[DFT (PBEsol)] rock-salt MgO, (001) film at 0% biaxial strain, space group Fm-3m, pseudocubic axes a ≤ b (remark: the same calculation in r2SCAN+rVV10 missed its lab check; r2SCAN+rVV10 missed a lab check of how strain shifts anatase's soft mode): soft-mode frequency along a = 391 cm-1, soft-mode frequency along b = 391 cm-1, soft-mode frequency along c = 391 cm-1, soft-mode share of the ionic permittivity along a = 1, soft-mode share of the ionic permittivity along b = 1, soft-mode share of the ionic permittivity along c = 1